DFT results

Within transition-state theory on r²SCAN+rVV10 (no better than guessing on published processes), the initial uptake of Mo(CO)6 after the inhibitor hexafluoroacetylacetone (enol) (100 Pa; a full layer wherever it stays) on bare W(110) versus amorphous Si<sub>3</sub>N<sub>4</sub> with surface densities of 4.3 nm⁻² NH<sub>2</sub> and 4.3 nm⁻² NH (precursor partial pressure 10 Pa) (remark: this method missed its lab check on sticking probabilities; first steps on ideal surfaces, not a film's selectivity; one patch of a glass that a learned potential made; the slab has a lower form; this approach missed its lab check on selectivity; uptake on W(110) is rough) is found to have a base-10 logarithm of the uptake rate on W(110) relative to Si<sub>3</sub>N<sub>4</sub> at 150 °C of 15.5.